La4Cu4O4SeS3 (P4mm) by r2SCAN → ΔEf -2.26 eV atom⁻¹
weberite-type Ag2ZnAlF7 by r2SCAN → ΔEf -2.56 eV atom⁻¹
Zr8C4O (P-4m2) by r2SCAN → ΔEf -1.07 eV atom⁻¹
YBi(BO3)2 (R-3) by r2SCAN → ΔEf -2.66 eV atom⁻¹
TlSe-type In0.5Ga0.5Se by r²SCAN+rVV10 → ΔEf -0.58 eV atom⁻¹
Cu2As2O7 (C2/c) by r2SCAN → ΔEf -1.11 eV atom⁻¹
Mo3Te2Se4 (P-6m2) by r²SCAN+rVV10 → ΔEf -0.57 eV atom⁻¹
Tl2HgSnTe4 (I-42m) by r²SCAN+rVV10 → ΔEf -0.29 eV atom⁻¹
Mo9Se11 (P63/m) by r2SCAN → ΔEf -0.57 eV atom⁻¹
Ba5Cr5O14 (C2/m) by r²SCAN+U → ΔEf -2.68 eV atom⁻¹
CuSnIrS4 (Imma) by r2SCAN → ΔEf -0.55 eV atom⁻¹
UO2Cl2 (Pnma) by r2SCAN → ΔEf -2.62 eV atom⁻¹ [experimental value: formation enthalpy = -1243.6 kJ/mol (single crystal, 298.15 K, solution calorimetry)]